compound & space group & theory & interband ε2 (0.5 eV) & interband ε2 (0.75 eV) & interband ε2 (1 eV) & interband ε2 (1.25 eV) & interband ε2 (1.5 eV) & interband ε2 (2 eV) \\
\hline
TiMoP2 & P-3m1 & r2SCAN meta-GGA & 53 & 35 & 35 & 33 & 35 & 22 \\